DFT results

cubic manganese(II) orthosilicate in Fd$\bar{3}$m / GGA-PBEsol (remark: not the ground state) / magnetic moment per atom: 1.4 μB/atom